{"compound": "HfZrN2", "space_group": "P6_3/mmc", "method": "PET-OMat-S (machine-learned potential)", "elastic constant C44 [GPa]": 161.1, "Poisson's ratio (Hill average)": 0.225, "longitudinal speed of sound in a polycrystal [km/s]": 6.591, "transverse speed of sound in a polycrystal [km/s]": 3.925, "elastic Debye temperature [K]": 565.6}